{"compound": "GaN in the flat-layer P6_3/mmc-type hexagonal structure (planarity imposed), 8.33% of cation sites occupied by Lu", "system": "film constrained in plane to the (0001) net of the wurtzite phase, equibiaxial strain 0%, alloy modeled by one Ga44Lu4N48 SQS", "method": "r2SCAN+rVV10", "mean atomic charge of Ga from Bader analysis [e]": 1.69, "mean atomic charge of Lu from Bader analysis [e]": 1.96, "mean atomic charge of N from Bader analysis [e]": -1.71}
{"compound": "Al(iPr-amd)Cl adsorbed on Al-terminated θ-CuAl2(001)", "system": "iPr-amd: N,N'-diisopropylacetamidinate", "method": "rev-vdW-DF2", "remark": "this method missed its lab check", "formation energy referenced to solid Al and gas-phase CH4, NH3, HCl and H2 [eV]": 3.16}
{"compound": "cubic Y2O3", "space_group": "Ia-3", "system": "point defect N_O, charge 0, spin 1/2, about C1 symmetry, nucleus: Y with 5 O at 2.22 to 2.33 Å and 1 N at 2.42 Å, 2.42 Å from the atom with the most spin", "method": "PBEsol on HSE06 geometries", "Voronoi spin population of the atom [electrons]": 0.034}
{"compound": "GaN (space group P63mc) with 1.39% Be occupancy of the Ga sites (6.1×10²⁰ Be atoms per cm³)", "system": "periodic dopants in charge state q = 0, undoped lattice parameters from r2SCAN, w/o SOC", "method": "LAK on r2SCAN geometries", "remark": "not checked against measurements", "no. of itinerant holes per dopant atom": 1}
{"compound": "InGaZnO4 in a low-density amorphous state at 5.53 g/cm³", "system": "O atom (neighbours Ga at 1.84 Å (which has 4 O), In at 2.09 Å (5 O), In at 2.10 Å (4 O)), pristine structure from quench run 3, 1 eV line broadening, absolute energy scale set by the measured peak of ZnO", "method": "LAK with a full core hole on r2SCAN geometries", "remark": "such values missed their lab check; a learned potential made the glass", "O K-edge absorption onset at a cross section of 0.25 Mb [eV]": 532.13, "O K-edge absorption centroid position in the 528–548 eV window [eV]": 538.14, "O K-edge absorption peak energy (single peak) [eV]": 535.7}
{"compound": "aqueous complex formation ([Co(H2O)6]^2+ + SO3^2- = [Co(SO3)(H2O)5] + H2O)", "system": "ligand, in any protonation state: sulfite", "method": "r2SCAN-D4/SMD//B3LYP-D4 with 12 explicit outer waters", "remark": "the same calculation in ωB97M-V/SMD missed its lab check; the method's mean absolute error on like measurements is 1.9 log units", "log10 of the stability constant at 25 °C": 6.4}
{"compound": "amorphous Ga-Zn oxide (Ga:Zn = 1:1)", "system": "Ga atom (neighbours O at 1.83, 1.88 and 1.90 Å; H at 1.56 Å; nearest metal Zn at 2.95 Å; 1.56 Å from the defect) at an O vacancy holding two H (charge +2; as one H on metal and a hydroxyl; the missing O was bonded to 2 Ga and 2 Zn; nearest metals Ga at 1.8 Å, Zn at 2.6 Å, Zn at 2.9 Å, Ga at 3.0 Å and Zn at 3.1 Å)", "method": "DFT-r2SCAN", "remark": "such values missed their lab check; a learned potential made the glass", "⁷¹Ga C_Q [MHz]": -26.2, "quadrupole asymmetry parameter η": 0.08}
{"compound": "reaction RuH2(PF3)4(g) + 1/4 (CH3)3CNH2(g) → Ru(s) + 4 PF3(g) + CH4(g) + 1/4 NH3(g)", "method": "optB88-vdW//rev-vdW-DF2", "remark": "this method missed its lab check, putting depositions too far uphill", "electronic reaction energy ΔE_r [eV]": 1.45, "Gibbs free energy of reaction at 200 °C and 1 bar partial pressure of each gas [eV]": -1.67, "Gibbs free energy of reaction at 300 °C and 1 bar partial pressure of each gas [eV]": -2.28, "Gibbs free energy of reaction at 400 °C and 1 bar partial pressure of each gas [eV]": -2.88}
{"compound": "bcc Mo(110)–fcc Cu(111) heterointerface (interfacial O, Γ = 45.2 atoms/nm²)", "system": "bottom layer named first, 11:14 surface-cell coincidence, residual strain ≤ 1.7%, close-packed rows at 4° to those of the preceding crystal", "method": "DFT-r2SCAN", "remark": "this method missed its lab check; an idealized interface; a lower structure may exist", "lowest work of separation over all cuts [J m⁻²]": 0.76}
{"compound": "clean (110) surface of molybdenum", "system": "C atom (bonded to 3 H and Pt, and to 2 Mo of the surface) of intact adsorbed Pt(MeCp)Me3, coverage 0.89 × 10¹⁴ cm⁻²", "method": "r2SCAN ΔSCF on r2SCAN+rVV10 geometries", "remark": "its lab check passed, but had no case like this; partly dissociated, with a bond stretched by over 18%", "binding energy of the C 1s photoemission line (zero at the Fermi level, calibrated using one measured line) [eV]": 283.93}
{"compound": "surface-fluorinated (-111)-oriented monoclinic HfO2 (fluorine areal density 18.3 nm⁻²)", "system": "surface Hf atom (bonded to 4 F and 4 O; 2.2 Å below the adsorbate-free surface's top heavy atom; one of 2 alike) beside intact adsorbed pyridine, coverage 0.76 × 10¹⁴ cm⁻²", "method": "PBEsol ΔSCF on r2SCAN+rVV10 geometries", "remark": "its lab check passed, but had no case like this; the surface is metastable, as it has a lower form; a bond of the surface opens; less sure for a transition metal in a compound", "Hf 4f7/2 core-level shift with respect to the substrate line [eV]": 0.87}
{"compound": "InAl7N8", "space_group": "Cm", "system": "B on N's site, an ordered alloy, on the 2a site with 4 Al neighbours at a mean 1.94 Å", "method": "DD-RSH-CAM", "zero-phonon transition energy for electron capture by the q = +1 defect [eV]": 2.87, "relaxation energy for electron capture in charge state +1 [eV]": 0.83, "average phonon energy for electron capture in charge state +1 [meV]": 66, "HR factor S, lower limit (e⁻ capture, charge state +1)": 12.6, "classical CC-diagram barrier to nonradiative electron trapping by a defect of charge +1 [eV]": 1.26, "photoluminescence peak energy for radiative recombination of a conduction-band electron with the defect in charge state +1 [eV]": 2.04}
{"compound": "one rhodium atom incorporated on the nickel sublattice of NiAl at 2.1 Å below the Al/Ni-terminated (110) face", "method": "r2SCAN+rVV10 on rescaled rev-vdW-DF2 geometries", "remark": "the same calculation in rev-vdW-DF2 missed its lab check on pure metals", "formation energy of substitutional Rh on the Ni site, referenced to solid Rh and ferromagnetic solid Ni [eV]": -0.71, "segregation energy ΔE_seg referenced to a like site 4.2 Å beneath the surface (negative values favour this site) [eV]": 0.00}
{"compound": "gaseous RhCp(PF3)⁺", "system": "doublet, cation of: (cyclopentadienyl)(trifluorophosphine)rhodium", "method": "ωB97X-D3(BJ)", "Hirshfeld charge of the rhodium atom [e]": 0.41, "Hirshfeld fragment charge of Cp [e]": 0.37, "Hirshfeld charge of the trifluorophosphine ligand [e]": 0.21, "Hirshfeld spin population on the Rh atom": 0.67, "Hirshfeld spin population of the cyclopentadienyl (Cp) group": 0.28, "Hirshfeld spin population on the trifluorophosphine ligand": 0.05}
{"compound": "Si(100)-(2×1), with one H on each dimer atom", "system": "reaction SiH3Me → SiH2Me* + H* (opening one of the surface's Si-Si bonds; SiH3Me = methylsilane), 1.18 nm² cell, gas at 10 Pa", "method": "transition-state theory on rev-vdW-DF2//r2SCAN+rVV10", "remark": "this method missed its lab check on sticking probabilities", "activation energy for reaction out of the adsorbed state from the Arrhenius equation at 250 °C [eV]": 2.12, "lg(k/s⁻¹) for the reaction starting from the adsorbed state, 250 °C": -7.4, "log10 of the reverse rate constant in s⁻¹ at 250 °C": -6.9, "log10 γ (γ = reaction probability per collision) at 250 °C": -21.1}
{"compound": "the gas-phase ion-pair formation e⁻ + MgCl(NEt2) → Mg(NEt2)⁺ (rearranged) + Cl⁻ + e⁻", "method": "B2GP-PLYP-D3(BJ)//ωB97X-D3(BJ)", "remark": "not checked against measurements", "thermochemical threshold at 0 K [eV]": 7.93}
{"compound": "polar o-HfO2 with 12.5% of the cations replaced by Ti", "system": "single-domain (111) epitaxial film at -2% in-plane biaxial strain, single Hf28Ti4O64 SQS, 1 ∥ long axis, 3 ∥ polarization defined relative to the fluorite phase", "method": "DFT-r2SCAN", "remark": "not checked against measurements", "elastic stiffness C44 [GPa]": 94, "elastic stiffness C55 [GPa]": 97, "elastic stiffness C66 [GPa]": 140}
{"compound": "rearranged form of fluorinated rutile TiO2(110), with terminal F and bridging F, after replacing 3.5 O per nm² by 2 F each", "system": "simulation cell with a 1.15 nm² cross-section parallel to the surface", "method": "r2SCAN+rVV10", "remark": "a rebuilt layer, which a real surface needn't reach; sensitive to the slab's thickness", "number of broken back bonds per cell": 5}
{"compound": "aqueous-phase ligand substitution [Ni(H2O)6]²⁺ + C2H4NO2⁻ → [Ni(C2H4NO2)(H2O)4]⁺ + 2 H2O", "system": "ligand, in any protonation state: glycinate", "method": "PBE0-D3(BJ)/SMD//B3LYP-D4 with 12 explicit outer waters", "remark": "the same calculation in ωB97M-V/SMD missed its lab check; the method's mean absolute error on like measurements is 2.2 log units", "log10 of the stability constant at 25 °C": 10.1}
{"compound": "Ir(111) surface with a 1/4 ML (2×2) oxygen overlayer in fcc hollow sites", "system": "C atom (bonded to H, 2 C and Hf; one of 5 alike) of intact adsorbed HfCp(NMe2)3, coverage 0.98 × 10¹⁴ cm⁻²", "method": "RPBE ΔSCF on r2SCAN+rVV10 geometries", "remark": "not checked against measurements", "core-level C 1s binding-energy shift (relative to C bonded to H, 2 C and Hf in gaseous HfCp(NMe2)3, after adding the adsorbate-free surface's work function) [eV]": 0.16}
{"compound": "clean (0001)-oriented α-Al2O3 surface", "system": "surface O atom (bonded to 4 Al; 0.1 Å below the adsorbate-free surface's top heavy atom) beside the adsorbed product of the step MoCl5 → MoCl4* + Cl*, coverage 0.73 × 10¹⁴ cm⁻²", "method": "HSE06 ΔSCF on r2SCAN+rVV10 geometries", "remark": "its lab check passed, but had no case like this; the product may have lower forms", "O 1s binding energy (referenced to the vacuum level of the adsorbate-free surface, calibrated to one measured line) [eV]": 536.44, "O 1s core-level shift with respect to the substrate line [eV]": 1.21}
{"compound": "gas-phase reaction CH3C(O)OH + cyclo[OSiH2OSiH2OSiH2OSiH2] → CH3C(O)OSiH2OSiH2OSiH2OSiH2OH", "system": "second reactant: a molecular model of a siloxane ring of four Si; surface modeled: silica", "method": "transition-state theory with Eckart tunneling on ωB97M-V//ωB97X-D3(BJ)", "remark": "not checked against measurements", "log₁₀ reaction probability per collision (100 °C, high-pressure limit)": -13.0, "log₁₀ reaction probability per collision (200 °C, high-pressure limit)": -11.6, "log₁₀ reaction probability per collision (300 °C, high-pressure limit)": -10.7, "log₁₀ reaction probability per collision (400 °C, high-pressure limit)": -10.0}
{"compound": "otherwise hydrogen-terminated 4H-SiC(000-1) surface with steps one bilayer high", "system": "reaction H2(g) + Cl* → H* + HCl(g) (exchange with a surface group; the two bonds swap partners) at a surface Si atom at a step's edge, neighbouring Si atom carrying H, lateral cell area 2.62 nm²", "method": "rev-vdW-DF2//r2SCAN+rVV10", "remark": "not checked against measurements", "ΔE‡ (from the adsorbed state) [eV]": 2.40, "saddle-point energy relative to the separated reactants [eV]": 2.35, "activation energy of the reverse reaction starting from the adsorbed products [eV]": 1.65}
{"compound": "Ir(Me-amd)(CO)2 adsorbed on Al/Ir-terminated IrAl(110)", "system": "Me-amd: N,N'-dimethylacetamidinate", "method": "detailed balance with unit sticking on optB88-vdW//rev-vdW-DF2", "remark": "the same calculation in rev-vdW-DF2 missed its lab check on binding energies", "log10 of the rate constant for desorption in s⁻¹ at 200 °C": -10.6, "log10 of the rate constant for desorption in s⁻¹ at 300 °C": -5.1, "log10 of the rate constant for desorption in s⁻¹ at 400 °C": -1.3}